First-principles data

compound	system	method	remark	result
amorphous La2Si2O7	reaction La-O + HCl → La-Cl + H-O of one molecule with one La-O bond, at one 2.41 Å bond picked for a low transition state, with the attacked La bonded to 7 O, and the leaving O to 1 Si and 2 La at angles of 97° and 121° to the bond, in the product	r2SCAN+rVV10	a learned potential made the glass; other bonds change too; the molecule falls apart with no barrier; the attacked bond doesn't fully break	distance from the attacked La to the leaving O 2.71 Å; distance from the attacked La to the molecule's Cl 3.34 Å; distance from the molecule's Cl to the transferred H 2.09 Å; distance from the leaving O to the transferred H 0.99 Å
amorphous LaAlO3	reaction La-O + H2 → La-H + H-O of one molecule with one La-O bond, at one 2.79 Å bond picked for a low transition state, with the attacked La bonded to 6 O, and the leaving O to 4 La at angles of 87°, 127° and 130° to the bond, with the molecule beside it, before it reacts	r2SCAN+rVV10	a learned potential made the glass	distance from the attacked La to the leaving O 2.83 Å; distance from the attacked La to the molecule's attacking H 3.73 Å; distance from the molecule's attacking H to the transferred H 0.75 Å; distance from the leaving O to the transferred H 2.42 Å